First-principles data

## Y3Pd2In4 (P-6, no. 174)
r2SCAN results
Pd–In nearest-neighbor distance: 2.78 Å
Y–Pd nearest-neighbor distance: 2.96 Å
nearest-neighbour In–In distance: 2.97 Å

## C11H11BF2O3S (P-1)
r2SCAN+rVV10 results
electron mass 18° off the [1−10] direction: 2.1 mₑ
electron mass 12° off the [111] direction: 6.5 mₑ
electron mass 16° off the [10−1] direction: 14 mₑ